Ca2Ga2GeO7 [P21]
functional: r2SCAN
max. polar LO freq.: 849 cm⁻¹

chalcopyrite InGaP2
functional: r2SCAN
high-frequency relative permittivity: 9.60
vibrational part of the static dielectric constant: 2.60
refraction index: 3.10
refractive index anisotropy (Δn): 0.020
optical reflectivity at photon energies below E_g: 0.262
high-frequency polarizability α_∞: 16.2 Å³ per formula unit

SrIr2Ge2 [I4/mmm], negative charge carriers (e⁻)
functional: r2SCAN+SOC
remark: The undoped crystal's own electrons and holes change the coefficient by 10 μV/K or more up to 10²¹ per cm³ at 300 K, up to 10²¹ at 600 K and up to 10²¹ at 900 K, and the second set's often at heavier doping and lower temperature too. Those values hang on the overlap, and on giving electrons and holes the same relaxation time. HSE06 gives these bands no gap
maximum power factor divided by relaxation time at 300 K: 0.0074 ×10¹⁰ W/(m K² s)
maximum power factor divided by relaxation time at 600 K: 0.059 ×10¹⁰ W/(m K² s)
maximum power factor divided by relaxation time at 900 K: 0.19 ×10¹⁰ W/(m K² s)

CuMnSbO6 [P42nm]
functional: r2SCAN+U
energy above the hull (EAH): 22 meV atom⁻¹
theoretical density: 6.09 g/cm³
ΔH_f (incl. SOC): -1.411 eV/atom

MgGaAlSe4 [I-4], free holes
functional: HSE06+SOC
Seebeck coefficient S at T = 600 K and doping concentration 1e+18 cm⁻³: 681 μV/K
Seebeck coefficient S at T = 600 K and doping concentration 1e+19 cm⁻³: 483 μV/K
Seebeck coefficient S at T = 600 K and doping concentration 1e+20 cm⁻³: 291 μV/K
Seebeck coefficient S at T = 600 K and doping concentration 1e+21 cm⁻³: 127 μV/K

EuCuSb [P63/mmc]
functional: r2SCAN
percentage lattice strain Δa/a at 1% volume dilatation: 0.19
linear strain along c (%) per 1% increase in volume: 0.62

ZnBeSe2 [P-4m2], negative charge carriers (e⁻)
functional: r2SCAN+SOC
Seebeck coefficient S at T = 600 K and doping concentration 1e+18 cm⁻³: -516 μV/K
Seebeck coefficient S at T = 600 K and doping concentration 1e+19 cm⁻³: -328 μV/K
Seebeck coefficient S at T = 600 K and doping concentration 1e+20 cm⁻³: -182 μV/K
Seebeck coefficient S at T = 600 K and doping concentration 1e+21 cm⁻³: -85 μV/K

Sr7Zr(BO3)6 [R-3]
functional: r2SCAN
average on-site harmonic force constant for strontium: 111 N/m
average on-site harmonic force constant for zirconium: 410 N/m
average on-site harmonic force constant for boron: 619 N/m
average on-site harmonic force constant for oxygen: 299 N/m